Calculated properties

According to r2SCAN+rVV10, a surface Cu atom (bonded to 2 O, and to C and Mo of the adsorbate; 0.8 Å below the adsorbate-free surface's top heavy atom) beside intact adsorbed Mo(CO)6 on bare Cu2O(111) (coverage 0.81 per nm²) (remark: another termination may be more stable; the surface is metastable, as it has a lower form; partly dissociated, with a bond stretched by over 18%; includes a rearrangement of the slab; a bond of the surface opens) has a shortest bond length Cu-O of 1.91 Å, a longest bond length Cu-O of 2.11 Å, a bond length Cu-C (to the adsorbate) of 2.34 Å and a bond length Cu-Mo (to the adsorbate) of 2.91 Å.